r2SCAN+U+rVV10 run on MnPbNa2Cl6 (space group No. 146) finished: electron effective mass = 2.90 m_e
r2SCAN+rVV10 run on PtTeSe4 (space group No. 12) finished: electron effective mass = 0.34 m_e
DFT (r2SCAN) run on CsRuAs2O8 (space group No. 147) finished: electron effective mass = 5.10 m_e
DFT (r2SCAN) run on GaKF4 (space group No. 62) finished: electron effective mass = 0.60 m_e
r2SCAN+rVV10 run on Li2PuBr6 (space group P-31m) finished: electron effective mass = 20.00 m_e
r2SCAN+U run on Sr4Ni3O9 (space group P321) finished: electron effective mass = 7.70 m_e
DFT (r2SCAN) run on P4ON6 (space group No. 58) finished: electron effective mass = 0.67 m_e
r2SCAN+U run on MnLaSbO6 (space group No. 149) finished: electron effective mass = 7.80 m_e
r2SCAN+rVV10 run on C7H8BNO2 (space group No. 19) finished: electron effective mass = 7.10 m_e
DFT (r2SCAN) run on Mg6Bi2PN (space group Fm-3m) finished: electron effective mass = 0.11 m_e
DFT (r2SCAN) run on Ta3GdO9 (space group No. 62) finished: electron effective mass = 1.40 m_e
r2SCAN+rVV10 run on CuK5PoO2 (space group No. 123) finished: electron effective mass = 0.94 m_e